Calculated properties

AlIn$_{2}$Sc$_{2}$N$_{5}$ [R3m], at the lattice parameters of Sc$_{2}$Ga$_{2}$AlN$_{5}$ | HISS | calculated direct gap E$_{g}$,dir 4.537 eV
WY$_{6}$O$_{12}$ [R$\bar{3}$], biaxially strained by +3% in the (11$\bar{2}$0) plane, cell otherwise fixed | HISS+SOC | calculated direct gap E$_{g}$,dir 5.310 eV